[DFT (r2SCAN)] Co3Si5(20-3) (C2/m), spin-unpolarized: surface energy = 1.62 J/m²
[DFT (r2SCAN)] MnFe2CoB4 (Pm): magnetic moment = 0.00 μB per atom